{"compound": "amorphous-phase InGaZnO4", "system": "O atom (bonded to 1 In and 2 Ga; to 1 In, 2 Ga and 1 Zn without the defect; 2.96 Å from the defect) at an O vacancy (charge 0; the missing O was bonded to 1 In, 1 Ga and 1 Zn; nearest metals Zn at 1.7 Å, Ga at 1.7 Å, In at 2.5 Å, Ga at 2.6 Å and In at 2.9 Å)", "method": "r2SCAN", "remark": "not checked against measurements; a learned potential made the glass; includes a lasting rearrangement of the glass; with the core hole its sign may differ", "ΔE_B(O 1s, initial state) with respect to the pristine-film O average [eV]": -0.07, "defect-induced initial-state shift in the O 1s binding energy of the same atom [eV]": -0.29}